amorphous indium gallium zinc oxide with an atomic ratio of In:Ga:Zn = 1:1:2, Zn atom (bonded to 5 O; 3.28 Å from the defect) at an O vacancy holding one H (charge +1; as H on metal; the missing O was bonded to 2 In and 2 Zn; nearest metals Zn at 1.9 Å, In at 2.1 Å, In at 2.5 Å, Zn at 3.0 Å and Ga at 3.4 Å) by LAK on r²SCAN geometries (remark: such values missed their lab check; a learned potential made the glass) → ⁶⁷Zn quadrupolar coupling constant C_Q -28.1 MHz
amorphous indium gallium zinc oxide with an atomic ratio of In:Ga:Zn = 4:2:3, Zn atom (bonded to 4 O; 2.10 Å from the defect) at an O vacancy (charge +2; the missing O was bonded to 1 In, 1 Ga and 1 Zn; nearest metals Zn at 2.1 Å, Ga at 2.4 Å, In at 2.5 Å, In at 3.0 Å and Zn at 3.0 Å) by r2SCAN (remark: such values missed their lab check; a learned potential made the glass) → ⁶⁷Zn quadrupolar coupling constant C_Q -22.7 MHz, η_Q 0.69
InGaZnO4 in the amorphous phase, Zn atom (bonded to 4 O; 3.57 Å from the defect) at interstitial H (charge -1; as H on metal; nearest metals In at 1.8 Å, In at 2.0 Å, Ga at 3.0 Å, Ga at 3.0 Å and In at 3.1 Å) by LAK on r²SCAN geometries (remark: such values missed their lab check; a learned potential made the glass; usually not the lowest form at this charge; includes a lasting rearrangement of the glass) → ⁶⁷Zn quadrupolar coupling constant C_Q 16.2 MHz
amorphous indium gallium zinc oxide with an atomic ratio of In:Ga:Zn = 1:3:6, Zn atom (bonded to 4 O at 1.91 to 2.03 Å), no defects, quench #4 by r2SCAN (remark: such values missed their lab check; a learned potential made the glass) → ⁶⁷Zn quadrupolar coupling constant C_Q 23.6 MHz, η_Q 0.65